Simulation summary

## NaYRuH6 (space group F-43m)
HSE06 results
computed lowest direct bandgap: 4.00 eV
computed SOC-corrected band gap: 3.87 eV

## WCrMnGa (space group F-43m)
r²SCAN results
volume-specific absorption cross-section σ_abs/V of a small sphere in H₂O (400–700 nm): 5.4 μm²/μm³
volume-specific absorption cross-section σ_abs/V of a small sphere in H₂O (700–1350 nm): 2.0 μm²/μm³

## Rh9Ir2Pd (space group P4/mmm)
r²SCAN results
spectral width of the indefinite-permittivity range: 0.00 eV
average interband contribution to Im(ε) in the 800–2500 nm range: 86

## AgHfO(PO4) (space group C2/c)
r2SCAN shifted to the HSE06 gap results
direct absorption onset at α = 1 μm⁻¹: 5.32 eV
computed absorption edge offset above Eg: 0.70 eV
direct absorption onset at α = 10 μm⁻¹: 6.01 eV
absorption coefficient at 589 nm from direct transitions: 0.00 per μm
ideal solar cell efficiency for a 0.5 μm thick absorber with direct absorption only: 0.0 %

## KV2SbO8 (space group C2/m)
r²SCAN results
distance between the nearest vanadium and oxygen atoms: 1.61 Å
distance between the nearest antimony and oxygen atoms: 1.97 Å
distance between the nearest potassium and oxygen atoms: 2.81 Å

## Ti3CuC (space group Pm-3m)
r²SCAN results
Ti 3d orbital occupancy per atom: 2.8
centroid of the occupied Ti 3d PDOS (EF = 0): -1.88 eV
Cu 3d orbital occupancy per atom: 9.6
centroid of the occupied Cu 3d PDOS (EF = 0): -2.83 eV
C 2p orbital occupancy per atom: 3.5
centroid of the occupied C 2p PDOS (EF = 0): -3.66 eV

## PaTiI6 (space group P-31m)
r2SCAN+U+rVV10 results
absolute value of the spin moment μS at the Pa site (SOC included): 1.03 μB
absolute value of the spin moment μS at the Ti site (SOC included): 1.60 μB

## Ca2Ni2Zn (space group Immm)
r²SCAN results
N_3d(EF) of Ca in states/(eV·Ca atom): 0.33
N_3d(EF) of Ni in states/(eV·Ni atom): 0.43
N_3d(EF) of Zn in states/(eV·Zn atom): 0.012

## Y2RuPdC (space group P4/mmm)
r²SCAN results
volume-specific absorption cross-section σ_abs/V of a small sphere in H₂O (400–700 nm): 23 μm²/μm³
volume-specific absorption cross-section σ_abs/V of a small sphere in H₂O (700–1350 nm): 8.1 μm²/μm³

## Y2Al3Ge (space group Pmm2)
r²SCAN results
formation energy: -0.60 eV atom⁻¹

## Li2PdH2 (space group I4/mmm)
r²SCAN results
principal EFG component Vzz at the Li site: 0.02 ×10²¹ V/m²
principal EFG component Vzz at the Pd site: -12.6 ×10²¹ V/m²
EFG asymmetry parameter η at the Pd site: 0.00
magnitude of the Pd quadrupole coupling constant: 202 MHz
highest-frequency Pd NQR line: 60.5 MHz
principal EFG component Vzz at the H site: 0.98 ×10²¹ V/m²

## Pt4Si (space group I4/m)
r²SCAN results
ρλ figure of merit along the worst transport axis: 12.7 ×10⁻¹⁶ Ω m²

## V5W(PO4)6 (space group P1)
r2SCAN+U results
principal EFG component Vzz at the W site: -34.8 ×10²¹ V/m²
EFG asymmetry parameter η at the W site: 0.02

## MgIrF6 (space group P312)
r²SCAN results
energy above hull (E_hull): 15 meV atom⁻¹
atomisation energy per atom: 4.23 eV atom⁻¹
ρ: 5.80 g/cm^3
ΔEf with SOC: -2.501 eV atom⁻¹
E_coh with spin-orbit coupling: 4.17 eV atom⁻¹

## C7H13N5 (space group P-1)
r2SCAN+rVV10 results
splitting of the top two valence bands: 0.03 eV

## Ta3AuN (space group Cmcm)
r²SCAN results
real part of the relative permittivity at 633 nm: 4.6
Im(ε) at 633 nm: 22